* monoclinic hafnium dioxide (space group P2_1/c), (S_{O}–Si_{Hf}) defect complex, charge 0, on the O site with 4 Hf at 2.14 to 2.25 Å, atom: S with 1 Si at 2.20 Å, 3 Hf at 2.50 to 2.61 Å and 4 O at 2.66 to 2.84 Å, part of the defect: r2SCAN Bader charge of S (ground state) -1.21 e